First-principles data

At the RPBE//rev-vdW-DF2 level, the reaction MoHCp(CO)3* → MoHCp(CO)2* + CO* on Mo(110) precovered with 11.4 H per nm² (surface cell area 1.75 nm²) (remark: the saddle has no imaginary mode on a rigid slab; DFT didn't follow the whole path; the saddle is mainly another motion than the bond's breaking; the top lies below the separated reactants or products) shows an E_TS relative to the gas-phase reactant of -1.74 eV and an E_TS(covered) − E_TS(clean), both relative to the gas phase of 1.14 eV.
At the optB88-vdW//rev-vdW-DF2 level, the reaction Ir(acac)(CO)2* → Ir(CH3C(O)CC(CH3)O)(CO)2* + H* on Ir(111) precovered with 11.2 Al per nm² (1.61 nm² cell, acac: acetylacetonate) (remark: the same calculation in rev-vdW-DF2 missed its lab check on clean surfaces' barriers; the barrier may be far too high, as the path may not begin at the reactant's lowest pose; the surface itself rearranges; the search may have missed a lower arrangement of the layer; the barrier may be too low, as DFT didn't follow the whole path) shows an E_TS relative to the gas-phase reactant of -2.79 eV.
According to r²SCAN+rVV10//rev-vdW-DF2, the step CH3CH(CH3)OH* → CH3C(CH3)OH* + H* on hfac-precovered Ru(0001) (1.3 hfac/nm²) (1.59 nm² cell, hfac: hexafluoroacetylacetonate) (remark: the same calculation in rev-vdW-DF2 missed its lab check on clean surfaces' barriers; any barrier to entering the layer is left out) has an E_TS relative to the gas-phase reactant of -0.70 eV.
According to optB88-vdW//rev-vdW-DF2, HCHO(ads) → HCO(ads) + H(ads) on Rh(111) at a CO precoverage of 9.9 nm⁻² (surface cell area 1.01 nm²) (remark: the same calculation in rev-vdW-DF2 missed its lab check on clean surfaces' barriers; the barrier may be too high, as the path starts above the reactants' lowest state; any barrier to entering the layer is left out) has an E_TS relative to the gas-phase reactant of -0.17 eV.